At the DFT (PBE) level, a neutral Pt vacancy defect (v_{Pt}) in moncheite (PtTe2) (27-atom cell) shows a DOS near EF (about ±0.4 eV) of 0.429 states/eV per atom.
At the DFT (PBE) level, a neutral Mn vacancy defect (v_{Mn}) (next to 4 Mn and 4 Ru) in inverse Heusler Mn2RuSi (32-atom cell) (remark: doubtful: the cells may be in different spin or electronic states, so their differences needn't come from the stated change) shows a DOS near EF (about ±0.4 eV) of 0.666 states/eV per atom, a spin polarisation near the Fermi level of 26.66 %, a total spin magnetic moment of the cell of 18.7 Bohr magnetons and a highest spin moment of any atom of 2.609 Bohr magnetons.
At the DFT-LDA level, Nb2SSe3 [P-6m2] (remark: doubtful) shows a DOS near EF (about ±0.4 eV) of 0.720 states/eV per atom.
According to vdW-DF-cx, a neutral N vacancy (next to 2 Hf and 4 Zr) in Hf3Zr2N5 [C2/m] (30-atom cell) has a DOS near EF (about ±0.4 eV) of 0.325 states/eV per atom.
At the DFT (r2SCAN) level, vanadium at the Ta position (next to 4 Fe and 4 Ta) in Ta3Fe [Fm-3m] (1 in 24) shows a DOS near EF (about ±0.4 eV) of 0.754 states/eV per atom.
At the DFT (r2SCAN) level, GaAl5PAs5 [P3m1] shows a DOS near EF (about ±0.4 eV) of 0.247 states/eV per atom.
At the DFT (PBE) level, the neutral C interstitial (C_{i}) in WN [P6_3mc] (36-atom cell) shows a DOS near EF (about ±0.4 eV) of 0.530 states/eV per atom.
At the DFT (PBEsol) level, Pd6ZnHg [P-6m2] (remark: doubtful) shows a DOS near EF (about ±0.4 eV) of 0.813 states/eV per atom.